1. amorphous SiO₂ with 1.4 free OH groups per square nanometre, ligand transfer O* + Htfac → O-H* + tfac* (tfac = trifluoroacetylacetonate), which hands tfac to a top Si atom (originally bonded to 4 O), 1.45 nm² supercell: r2SCAN+rVV10 (remark: one patch of a glass that a learned potential made; the site is in a strained three-membered ring; the surface is metastable, as it has a lower form) zero-point correction to the activation barrier from the adsorbed state -0.02 eV, zero-point vibrational energy correction to the TS energy, with separated reactants as the zero of energy -0.01 eV, ZPE correction to the adsorption energy before reaction 0.01 eV
2. bare tetragonal SrTiO3(001), SrO-ended, etch step *OH + *OH → *O + H2O(g) (H2O forming from OH and a neighbouring OH; once the site has reacted with 2 HCl), 1.21 nm² cell: r2SCAN+rVV10 (remark: the initial surface may have a lower form; the saddle covers only a later part of the step) zero-point correction to the activation barrier -0.11 eV
3. Si(100)-(2×1), with one Cl on each dimer atom, etch step (*Si)2(*SiCl)SiCl → the surface without it + SiCl2(g) (SiCl2 leaving, with its neighbour's Cl; biaxially strained by -2%), 1.14 nm² cell: r2SCAN+rVV10 zero-point correction to the activation barrier -0.13 eV
4. β-ZrF4(100), ligand transfer F* + Si(CH3)4 → CH3* + SiF(CH3)3, which hands CH3 to a top Zr atom (originally bonded to 6 F), 1.54 nm² cell: r2SCAN+rVV10 zero-point correction to the activation barrier from the adsorbed state 0.00 eV, zero-point vibrational energy correction to the TS energy, with separated reactants as the zero of energy 0.00 eV, ZPE correction to the adsorption energy before reaction 0 eV, reaction ZPE change, ΔZPE_rxn (separated products minus separated reactants) -0.05 eV
5. β-Si₃N₄(0001) with 6.0 × 10^14 cm⁻² NH₂ and 6.0 × 10^14 cm⁻² NH, etch step (*N)2(*NH)Si(NH2) + HI(g) → (*N)2(*NH)SiI + NH3(g) (HI replacing NH2), 1.50 nm² supercell: r2SCAN+rVV10 (remark: the saddle covers only a later part of the step; the saddle may be that of another motion) zero-point energy correction to the activation barrier, measured from the initial state of the path -0.04 eV, zero-point vibrational energy correction to the TS energy, with separated reactants as the zero of energy 0.15 eV
6. bare amorphous HfO2, etch step *OH + *OH → *O + H2O(g) (H2O forming from OH and a neighbouring OH; once the site has reacted with 2 HBr), 1.19 nm² cell: r2SCAN+rVV10 (remark: one patch of a glass that a learned potential made; the initial surface may have a lower form) zero-point correction to the activation barrier -0.12 eV, ΔZPE for the step to the separated products -0.11 eV
7. clean Ge(001)-2x1 with its in-plane lattice constant changed by +1.5%, reaction SiHCl3(g) → SiHCl2* + Cl* (dissociative adsorption; the two halves go to facing atoms of two dimer rows) at whichever two nearby dimer atoms give the lowest path (bare Ge and bare Ge), 2.64 nm² supercell: r2SCAN+rVV10 zero-point energy correction to the activation energy from the adsorbed state -0.01 eV, ZPE correction to the apparent activation barrier, measured from the separated reactants 0.00 eV, ZPE correction to the adsorption energy of the unreacted adsorbed state 0.01 eV, ZPE contribution to the overall reaction energy, from the separated reactants to the product 0.01 eV
8. (010) surface of fluorinated β-Ga₂O₃, 11.6 F atoms/nm², ligand transfer F* + AlCl(CH3)2 → Cl* + AlF(CH3)2, which hands Cl to a top Ga atom (originally bonded to 3 F and 2 O; already with 2 Cl in place of as many F), 1.37 nm² supercell: r2SCAN+rVV10 (remark: the surface is metastable, as it has a lower form) zero-point correction to the activation barrier from the adsorbed state 0.01 eV, zero-point vibrational energy correction to the TS energy, with separated reactants as the zero of energy 0.06 eV, ZPE correction to the adsorption energy before reaction 0.05 eV